Calculations on L12 MnNi3 (+1% axial strain in the [111] direction) with MACE-MPA-0 (machine-learned potential) yield an energy relative to the unstrained cell of 1.084 meV/atom and a uniaxial stress, positive in tension of 3.028 GPa.

Calculations on CoAgNi in P3m1 (-0.75% axial strain in the [0001] direction) with MACE-MPA-0 (machine-learned potential) yield a volume of 13.4 Å³/atom.